Calculated properties

[PBEsol] Ba2ZnTe2F2 in P-4m2: static dielectric constant = 12.9
[PBEsol] Cd5Hg3S8 in P3m1, under biaxial strain of -3% in the (0001) plane, other dimensions fixed (remark: without LO-TO splitting): highest-frequency Γ mode without LO–TO splitting = 322 cm⁻¹
[HISS] CrCu3Se3Te in R3m: volume = 23.9 Å^3/atom
[PBEsol] In2Al2N3As in Pmm2, on the lattice of Ga2Al2N3As: frequency of the lowest Γ-point optical mode (negative values denote imaginary frequencies) = 27.74 cm⁻¹